Task: estimate the DFT-r2SCAN result for the (011) AlZn<sub>2</sub>AuSr surface (space group Imm2) (top layer Sr, then Al).
Answer: WF 2.33 eV

Task: estimate the DFT-r2SCAN result for the (10-11) GaCu<sub>2</sub>Ba surface (space group R-3m) (top layer Cu, then Ba).
Answer: WF 2.81 eV

Task: estimate the DFT-r2SCAN result for the (001) RhNiLa<sub>2</sub>Ge<sub>4</sub> surface (space group Amm2) (top layer a half-occupied layer of Ge, then Ge and La).
Answer: WF 5.07 eV

Task: estimate the DFT-r2SCAN result for the (001) Pd<sub>2</sub>Y<sub>3</sub>La<sub>2</sub> surface (space group C2/m) (top layer a half-occupied layer of Y, then La).
Answer: WF 2.99 eV

Q: What does DFT-r2SCAN give for the (001) SnGaPdIrSr surface (space group P4/nmm) (top layer a half-occupied layer of Sr, then Ir)?
A: The WF is 2.64 eV.

Task: estimate the r2SCAN+rVV10 result for the (0001) In<sub>3</sub>Se<sub>4</sub> surface (space group R-3m) (top layer Se, then In).
Answer: WF 5.17 eV

Q: What does DFT-r2SCAN give for the (100) CuPtLa<sub>2</sub> surface (space group Pmc2<sub>1</sub>) (top layer LaPt, then LaCu)?
A: The WF is 2.91 eV.

Task: estimate the DFT-r2SCAN result for the (001) Cu<sub>2</sub>GdSi<sub>2</sub> surface (space group I4/mmm) (top layer Si, then 2 Cu).
Answer: WF 4.81 eV

Q: What does DFT-r2SCAN give for the (001) surface of Fe3Pd2Pt (space group Cmmm) (ending in 3 Fe over Pd2Pt)?
A: The WF is 4.21 eV.

Task: estimate the DFT-r2SCAN result for the (110) B1 yttrium monoarsenide surface (top layer a half-occupied layer of YAs, then YAs).
Answer: WF 4.02 eV

Task: estimate the DFT-r2SCAN result for the (11-1) BiPbPd<sub>2</sub> surface (space group Cm) (top layer Pb, then Pd).
Answer: WF 4.26 eV

Task: estimate the DFT-r2SCAN result for the (113) Ti<sub>13</sub>S<sub>24</sub> surface (space group P-1) (top layer TiS<sub>2</sub> (out of Ti<sub>7</sub>S<sub>12</sub>), then Ti<sub>3</sub>S<sub>5</sub> (out of Ti<sub>6</sub>S<sub>12</sub>), Ti<sub>6</sub>S<sub>10</sub> (out of Ti<sub>7</sub>S<sub>12</sub>) and Ti<sub>6</sub>S<sub>12</sub>).
Answer: WF 4.89 eV

Q: What does DFT-r2SCAN give for the (10-11) Sn<sub>5</sub>Ir<sub>6</sub>B<sub>2</sub> surface (space group P-62m) (top layer Ir<sub>2</sub>SnB, then Sn)?
A: The WF is 4.63 eV.

Task: estimate the DFT-r2SCAN result for the (001) Cu<sub>2</sub>CaGe<sub>2</sub> surface (space group I4/mmm) (top layer a half-occupied layer of Ca, then Ge).
Answer: WF 2.88 eV

Q: What does DFT-r2SCAN give for the (101) MnMoV<sub>6</sub> surface (space group P4/mmm) (top layer 2 V, then 2 V and MoMn)?
A: The WF is 3.66 eV.

Q: What does r2SCAN+rVV10 give for the (101) surface of LaScSb (space group I4/mmm) (ending in Sb over Sc)?
A: The WF is 3.93 eV.

Q: What does DFT-r2SCAN give for the (110) surface of mohite (dicopper tin trisulfide) (top layer S, then Cu)?
A: The WF is 5.76 eV.

Q: What does DFT-r2SCAN give for the (111) antiperovskite AlCe<sub>3</sub>C surface (top layer Ce<sub>3</sub>Al, then C)?
A: The WF is 3.04 eV.

Q: What does DFT-r2SCAN give for the (101) surface of MgIr4ZnGa2 (space group P4/mmm) (ending in half a plane of Ir over 2 Ga)?
A: The WF is 5.00 eV.

Task: estimate the DFT-r2SCAN result for the (001) surface of Ba4CaMg (space group P4/mmm) (ending in Ba over Ca).
Answer: WF 2.29 eV

Q: What does DFT-r2SCAN give for the (010) Pt<sub>2</sub>Ba<sub>3</sub>O<sub>7</sub> surface (space group Cc) (top layer 3 O, then Ba<sub>3</sub>Pt<sub>3</sub>O<sub>2</sub>)?
A: The WF is 4.18 eV.

Q: What does DFT-r2SCAN give for the (211) Cu<sub>4</sub>CaP<sub>2</sub> surface (space group P4<sub>2</sub>/mnm) (top layer Cu, then CuP)?
A: The WF is 4.09 eV.

Task: estimate the DFT-r2SCAN result for the (110) AlMn<sub>4</sub>Zr surface (space group F-43m) (top layer ZrMn<sub>2</sub>Al, then 2 Mn).
Answer: WF 3.86 eV

Task: estimate the DFT-r2SCAN result for the (111) surface of RbOs2O6 (space group Fd-3m) (ending in 3 O over 3 Os).
Answer: WF 4.45 eV

Task: estimate the DFT-r2SCAN result for the (100) Cu<sub>2</sub>C<sub>3</sub>S<sub>3</sub> surface (space group P-1) (top layer a half-occupied layer of Cu, then S).
Answer: WF 5.36 eV

Task: estimate the DFT-r2SCAN result for the (10-11) RhNi<sub>3</sub>Mg<sub>2</sub> surface (space group R-3m) (top layer a half-occupied layer of Ni, then Mg).
Answer: WF 3.46 eV

Task: estimate the DFT-r2SCAN result for the (001) Ga<sub>2</sub>Sc surface (space group Cmmm) (top layer 3 Ga, then Sc<sub>2</sub>Ga).
Answer: WF 4.03 eV

Q: What does DFT-r2SCAN give for the (0001) surface of SrCaAu4 (space group P6/mmm) (ending in 2 Au over Ca)?
A: The WF is 4.95 eV.

Q: What does DFT-r2SCAN give for the (001) AlPd<sub>4</sub>MgSc<sub>2</sub> surface (space group P4/mmm) (top layer a half-occupied layer of Pd, then ScMg)?
A: The WF is 4.22 eV.

Task: estimate the DFT-r2SCAN result for the (101) surface of CuMg4O5 (space group I4/mmm) (ending in O over Mg, O, Mg, O, Mg, O and Mg).
Answer: WF 5.57 eV

Task: estimate the r2SCAN+rVV10 result for the (103) Bi<sub>4</sub>Ba<sub>10</sub>O<sub>3</sub> surface (space group I4/mmm) (top layer Ba, then BaO).
Answer: WF 2.14 eV

Q: What does DFT-r2SCAN give for the (20-1) SnCdCu<sub>2</sub>SeS<sub>3</sub> surface (space group Cm) (top layer CdSnS<sub>2</sub>, then Cu<sub>2</sub>SeS)?
A: The WF is 5.13 eV.